{"formula": "cubic CsI", "sg": "Fm-3m", "xc": "r2SCAN+rVV10", "electrons per atom (filled shells, Cs 5p)": 6.0, "band centre from the valence band top (filled shells, Cs 5p) [eV]": -6.81, "electrons per atom (filled shells, I 5p)": 5.8, "band centre from the valence band top (filled shells, I 5p) [eV]": -0.32}
{"formula": "orthorhombic Fe₅Mn₂₄", "sg": "Fmm2", "xc": "r2SCAN", "electrons per atom (filled shells, Mn 3d)": 5.7, "band centre from the Fermi level (filled shells, Mn 3d) [eV]": -3.00, "electrons per atom (filled shells, Fe 3d)": 6.7, "band centre from the Fermi level (filled shells, Fe 3d) [eV]": -2.56}
{"formula": "Ca2Mg12Ga7", "sg": "P-3", "xc": "r2SCAN", "electrons per atom (filled shells, Ga 4s)": 1.6, "band centre from the Fermi level (filled shells, Ga 4s) [eV]": -6.23, "electrons per atom (filled shells, Ga 4p)": 3.6, "band centre from the Fermi level (filled shells, Ga 4p) [eV]": -2.11}
{"formula": "triclinic C₉H₈Cl₃NO₂", "sg": "P-1", "xc": "r2SCAN+rVV10", "electrons per atom (filled shells, C 2p)": 2.6, "band centre from the valence band top (filled shells, C 2p) [eV]": -5.81, "electrons per atom (filled shells, H 1s)": 0.6, "band centre from the valence band top (filled shells, H 1s) [eV]": -6.27, "electrons per atom (filled shells, O 2p)": 4.5, "band centre from the valence band top (filled shells, O 2p) [eV]": -5.46}
{"formula": "V4O9", "sg": "Pnma", "xc": "r2SCAN+U", "electrons per atom (filled shells, V 3d)": 2.9, "band centre from the Fermi level (filled shells, V 3d) [eV]": -4.69, "electrons per atom (filled shells, O 2p)": 4.8, "band centre from the Fermi level (filled shells, O 2p) [eV]": -4.43}
{"formula": "trigonal NaDy(SO₄)₂·H₂O", "sg": "P3₁21", "xc": "r2SCAN", "electrons per atom (filled shells, Dy 5d)": 1.2, "band centre from the valence band top (filled shells, Dy 5d) [eV]": -3.87, "electrons per atom (filled shells, H 1s)": 0.3, "band centre from the valence band top (filled shells, H 1s) [eV]": -6.60, "electrons per atom (filled shells, S 3p)": 1.2, "band centre from the valence band top (filled shells, S 3p) [eV]": -5.99}
{"formula": "monoclinic Bi₂Sn₃In₈", "sg": "C2/m", "xc": "r2SCAN", "electrons per atom (filled shells, In 5s)": 1.4, "band centre from the Fermi level (filled shells, In 5s) [eV]": -4.68, "electrons per atom (filled shells, In 5p)": 1.7, "electrons per atom (filled shells, Sn 5s)": 1.6, "band centre from the Fermi level (filled shells, Sn 5s) [eV]": -6.59, "electrons per atom (filled shells, Sn 5p)": 2.3}
{"formula": "tetragonal Cd₄MgO₅", "sg": "I-4", "xc": "r2SCAN", "electrons per atom (filled shells, Cd 4d)": 9.9, "band centre from the valence band top (filled shells, Cd 4d) [eV]": -6.37, "electrons per atom (filled shells, O 2p)": 5.4, "band centre from the valence band top (filled shells, O 2p) [eV]": -1.75}